Calculated properties

crystal, symmetry, theory, result
TlAg2InSe4, "I-4, #82", r2SCAN+rVV10, ε2^inter(3 eV) 5.8; ε2^inter(5 eV) 7.6
SrCa2AgN, "P4/mmm, #123", r2SCAN+rVV10, ε2^inter(3 eV) 8.8; ε2^inter(5 eV) 3.5
Nb5Ru4Si4, I4/m, DFT-r2SCAN, ε2^inter(0.5 eV) 61; ε2^inter(0.75 eV) 52; ε2^inter(1 eV) 43; ε2^inter(1.25 eV) 34; ε2^inter(1.5 eV) 32; ε2^inter(2 eV) 33
HfNbGeC, "P-3m1, #164", DFT-r2SCAN, ε2^inter(0.5 eV) 57; ε2^inter(0.75 eV) 46; ε2^inter(1 eV) 37; ε2^inter(1.25 eV) 23; ε2^inter(1.5 eV) 21; ε2^inter(2 eV) 19
Y2FeSi, "Amm2, #38", DFT-r2SCAN, ε2^inter(0.5 eV) 39; ε2^inter(0.75 eV) 47; ε2^inter(1 eV) 46; ε2^inter(1.25 eV) 27; ε2^inter(1.5 eV) 21; ε2^inter(2 eV) 16
HfNiPdSn, F-43m, DFT-r2SCAN, ε2^inter(0.5 eV) 19; ε2^inter(0.75 eV) 15; ε2^inter(1 eV) 23; ε2^inter(1.25 eV) 23; ε2^inter(1.5 eV) 18; ε2^inter(2 eV) 19
MnNi6Al, "P4/mmm, #123", DFT-r2SCAN, ε2^inter(0.5 eV) 37; ε2^inter(0.75 eV) 43; ε2^inter(1 eV) 34; ε2^inter(1.25 eV) 29; ε2^inter(1.5 eV) 24; ε2^inter(2 eV) 32
Y2Ru2Sn, "C2/c, #15", DFT-r2SCAN, ε2^inter(3 eV) 16; ε2^inter(5 eV) 8.9
CaLaRh4Sn2, "P-6m2, #187", DFT-r2SCAN, ε2^inter(0.5 eV) 79; ε2^inter(0.75 eV) 43; ε2^inter(1 eV) 27; ε2^inter(1.25 eV) 27; ε2^inter(1.5 eV) 24; ε2^inter(2 eV) 15
VMoRu2, "P4/mmm, #123", DFT-r2SCAN, ε2^inter(0.5 eV) 53; ε2^inter(0.75 eV) 50; ε2^inter(1 eV) 58; ε2^inter(1.25 eV) 77; ε2^inter(1.5 eV) 56; ε2^inter(2 eV) 40
Mg6PdBi2, "P-62m, #189", DFT-r2SCAN, ε2^inter(0.5 eV) 18; ε2^inter(0.75 eV) 13; ε2^inter(1 eV) 21; ε2^inter(1.25 eV) 25; ε2^inter(1.5 eV) 22; ε2^inter(2 eV) 24
ScMg3Pd3, "R3m, #160", DFT-r2SCAN, ε2^inter(0.5 eV) 102; ε2^inter(0.75 eV) 57; ε2^inter(1 eV) 51; ε2^inter(1.25 eV) 32; ε2^inter(1.5 eV) 25; ε2^inter(2 eV) 12
NiRhZnAl, "F-43m, #216", DFT-r2SCAN, ε2^inter(0.5 eV) 42; ε2^inter(0.75 eV) 24; ε2^inter(1 eV) 19; ε2^inter(1.25 eV) 17; ε2^inter(1.5 eV) 16; ε2^inter(2 eV) 15
MnPd4PtAs, "P4/mmm, #123", DFT-r2SCAN, ε2^inter(0.5 eV) 26; ε2^inter(0.75 eV) 27; ε2^inter(1 eV) 35; ε2^inter(1.25 eV) 35; ε2^inter(1.5 eV) 32; ε2^inter(2 eV) 25
Sc3Mg3CuGe2, "P-62m, #189", DFT-r2SCAN, ε2^inter(0.5 eV) 12; ε2^inter(0.75 eV) 19; ε2^inter(1 eV) 36; ε2^inter(1.25 eV) 28; ε2^inter(1.5 eV) 25; ε2^inter(2 eV) 30
Ba2Mg4Ga3Al, "P-4m2, #115", DFT-r2SCAN, ε2^inter(3 eV) 14; ε2^inter(5 eV) 3.6